NiRh5 [#123] / BEEF-vdW / volume: 13.8 Å³/atom
Al3As2BN2 [#156] / HISS / calculated electronic band gap: 0.00 eV
ZrVNbN3 [P3m1], on the lattice of ZrTiNbN3 / DFT-HSE06 / electronic DOS in a window of about ±0.2 eV centered on the Fermi energy: 0.438 states/eV per atom
MgTe [F-43m] / DFT-PBEsol / average electronic part of the relative permittivity: 5.605 / directionally averaged long-wavelength refractive index: 2.368 / birefringence Δn (n_e − n_o): 0.000